Simulation summary

* orthorhombic Pmc2₁ MgZnO2 with Sn at 1.3×10²¹ cm⁻³ on 6.25% of Zn sites, non-SOC calculation, ordered alloy host at its undoped r2SCAN lattice constants, periodic neutral impurity array: TASK on r2SCAN geometries (remark: not checked against measurements) calculated mean energy of the lowest impurity band in the gap above the valence band edge 0.06 eV, calculated onset of the lowest impurity band in the gap relative to E_VBM 0.01 eV, calculated top of the lowest impurity-derived gap band above Ev 0.090 eV, occupancy of the lowest in-gap impurity band 100 %, localization on Sn of the lowest impurity band in the gap 4 %, fraction on the neighbours of Sn of the lowest impurity band in the gap 15 %